Simulation summary

## tetragonal AlGaAu2Y [P4/nmm, tetragonal], V_Y^{0} defect, 30-atom supercell, referenced to the pure elements
DFT-LDA results
remark: doubtful: it includes the strain energy of another functional's geometry
formation energy: 4.2 eV

## tetragonal AgNaC2 [P4/mmm, tetragonal], Ag_Na^{0} defect, 32-atom supercell, referenced to the pure elements
HSE06 hybrid DFT results
remark: doubtful: it includes the strain energy of another functional's geometry
formation energy: 2.2 eV

## BeCdSSe [P3m1], neutral S interstitial, 36-atom cell, from the pure elements
MS-PBEl results
remark: doubtful: it includes the strain energy of another functional's geometry
formation energy: 0.3 eV

## hexagonal V2CSi [P63/mmc, hexagonal], Va_Si^{0} defect, 32-atom supercell, referenced to the pure elements
optB86b-vdW results
remark: doubtful: it includes the strain energy of another functional's geometry
formation energy: 1.8 eV

## hexagonal Zn6Au4Sr [P-6m2, hexagonal], V_Zn^{0} defect (11-fold site), 33-atom supercell, referenced to the pure elements
DFT (PBEsol) results
formation energy: 0.9 eV

## Pb4CdSTe4 [P-1], neutral Cd interstitial, 30-atom cell, from the pure elements
DFT-LDA results
remark: doubtful: it includes the strain energy of another functional's geometry
formation energy: 1.3 eV

## rhombohedral In2Cd2O5 [R3m, rhombohedral], V_In^{0} defect (5-fold site), 36-atom supercell, referenced to the pure elements
HSE06 hybrid DFT results
remark: doubtful: it includes the strain energy of another functional's geometry
formation energy: 9.5 eV

## CaPd2GeSi [P4/nmm], neutral Si vacancy, 40-atom cell, from the pure elements
r2SCAN meta-GGA results
formation energy: 1.8 eV